According to DFT (r2SCAN), monoclinic LiBa2Mg2Ga5N8 (P2/m) has a magnetic moment of 0.00 μB per atom.
At the DFT (r2SCAN) level, a tetragonal ZnGe3As2(001) slab (I-4m2) shows a surface energy γ of 0.65 J m-2.